Simulation summary

| Formula | Symmetry | Functional | Unit-cell parameter a [Å] | c [Å] | Density ρ [g/cm^3] | Nearest-neighbor distance averaged over all atoms [Å] | Shortest bond length from Ta to its first coordination sphere [Å] | Distance from Ta to its farthest first-shell neighbor [Å] |
|---|---|---|---|---|---|---|---|---|
| Ba2 O6 Ta1 Ti1 | P4/mmm, tetragonal | GGA-PBE | 4.079 | 8.182 | 7.311 | 2.187 | 2.017 | 2.040 |